[r2SCAN+rVV10] amorphous SiOₓ with x = 1.5 (modelled as Si44O66), reaction Si-O + HCl → Si-Cl + H-O of one molecule with one Si-O bond, at one 1.66 Å bond picked for a low transition state, with the attacked Si bonded to 3 O and 1 Si, and the leaving O to 2 Si at an angle of 121° to the bond (remark: barely checked against measurements; the glass is a bond-switching model; probably about 0.2 eV too low, to judge by coupled cluster on molecules; a higher saddle may lie on the way): TS energy (relative to the isolated molecule and bare glass) = 0.43 eV, activation energy Ea from the lowest-energy pre-reaction state at the bond = 0.53 eV
[HISS] Ga replacing Al near the interface between an Al2O3 overlayer and cation-terminated In0.5Ga0.5As(001), 3.3 Å into the amorphous Al2O3 from interface 2, the lower cation-terminated (001) face of In0.5Ga0.5As against Al2O3, at a site bonded to 5 O, Fermi level at the VBM of In0.5Ga0.5As, against α-Ga and fcc Al (remark: one site in one model; includes a wider rearrangement of the stack; a hybrid's energy for a metal is a doubtful reference; not checked against measurements): E_f (q = 0) = 2.47 eV
[PBE0-D3(BJ)//ωB97X-D3(BJ)] gas-phase protolysis Ir(cod)Cp + HCl → Ir(cod)Cl + CpH, cod: 1,5-cyclooctadiene (remark: the same calculation in ωB97M-V missed its lab check on transition metals' reaction enthalpies): heat of reaction ΔH at 298 K = 100.7 kJ mol⁻¹
[rev-vdW-DF2] bare α-Al2O3(1-102), ordered monolayer of the sulfonic acid C4H10O3S (R-SO3H → RSO3* + H*, R = butyl, H* on a surface anion), 4.11 molecules per nm², 1 per cell (remark: this kind of calculation missed its lab check; such changes were mostly too negative): ΔΦ (vacuum level shift, no band bending) = -1.16 eV
[rev-vdW-DF2] a bilayer of GaSe-type Ga2SeTe (Se-Ga-Ga-Te from the bottom) on GaSe-type Ga2SeTe (Te-Ga-Ga-Se from the bottom) in AbbA BccB stacking, sites lettered from the bottom, anions in capitals (remark: not checked against measurements): calculated E_gap = 0.93 eV
[PW6B95-D3(BJ)//ωB97X-D3(BJ)] abstraction MoO2Cl2(g) + GeH3(g) → MoO2Cl(g) + GeH3Cl(g) (remark: the same calculation in ωB97M-V missed its lab check on activation energies; the saddle lies below the separated products; part of the path wasn't followed, so the barrier may be higher): transition-state enthalpy at 298 K (relative to the separated reactants, doublet path) = -21.4 kJ/mol
[ωB97M-V/SMD//B3LYP-D4] the second intermediate in the aqueous cleavage of the Si-N bond of Si(OH)3-NHSi(OH)3 (a cluster model of silicon nitride) by OH⁻ with N(CH3)4⁺, 3 further explicit waters, etchant at 1 mol/L, its parts already together, associative path; at this point: adduct: Wiberg bond order (WBO) of the silicon–nitrogen bond to the leaving group = 0.37, IAO atomic charge at the Si centre = 1.85 e, leaving N atom charge (IAO) = -0.96 e
[r2SCAN+rVV10] bare Al(111), reaction TiCl4 → TiCl3* + Cl* (dissociative adsorption), 1.10 nm² cell (remark: a structure isn't fully relaxed): d(Ti–Cl) at the TS (bond cleaved) = 3.26 Å, lower bound on ν_imag at the transition state = 57 cm^-1
[rev-vdW-DF2] pristine (111) facet of Ir, ordered monolayer of the carboxylic acid C7HF5O2 (R-COOH → RCOO* + ½ H2, R = pentafluorophenyl), 2-molecule cell, 3.93 molecules/nm² (remark: this kind of calculation missed its lab check; such changes were mostly too negative): WF shift vs. uncoated substrate = -0.44 eV
[HSE06//r2SCAN+rVV10] initially bare α-MoO3(010), after replacing 7.0 O per nm² by S, 1.29 nm² surface cell (remark: the slab may be too thin): Ev of the slab's upper half relative to E_vac = -7.59 eV, LUMO level of the upper half of the slab relative to vacuum = -4.89 eV
[PBE0-D3(BJ) on r2SCAN+rVV10 geometries] a-HfAl2O5, reaction Hf-O + H2 → Hf-H + H-O of one molecule with one Hf-O bond, reacting bond 2.07 Å, picked for a low product, attacked Hf CN(O) = 7, leaving O CN = 2 Al + 1 Hf, angles to the bond 103°/104° (remark: barely checked against measurements; a learned potential made the glass; probably about 0.2 eV too low, to judge by coupled cluster on molecules; the search is unsure in glasses with a metal; the attacked bond doesn't fully break; a higher saddle may lie on the way): TS energy (relative to the isolated molecule and bare glass) = 1.44 eV, activation energy Ea from the lowest-energy pre-reaction state at the bond = 1.01 eV
[DFT (r2SCAN)] O_i near the a-HfO2/a-In2O3 interface, 1.1 Å into the amorphous In2O3 from interface 2, bonded to 2 In + 1 O at charge +2, bonded to 1 Hf + 3 In at charge -2 (remark: one site in one model; a metastable level in HSE06; the glass itself may hold the carrier; includes a wider rearrangement of the stack; the defect moves or rebonds away from this site; not converged with the cell's size; the same calculation in HSE06 missed its lab check): Et − Ev (-1/-2), a-In2O3 = 0.67 eV